First-principles data

Within GFN1-xTB (tight binding), ordered Ge0.25Si0.75 in #160 is found to have a lowest optical phonon frequency at Γ (imaginary shown as negative) of 79.58 cm^-1. TiNbW2Co8 in #156 ((11-20)-plane biaxial strain: +1.5%) was studied in PBEsol, where its magnetic moment equals 0.16 Bohr magnetons per atom.